Simulation summary

We ran r2SCAN+rVV10 on Fr2 I4 Se1 in No. 139 and found that its mean Bader basin volume (Fr) is 44.6 Å³, its mean Bader basin volume (Se) is 30.5 Å³ and its mean Bader basin volume (I) is 51.5 Å³.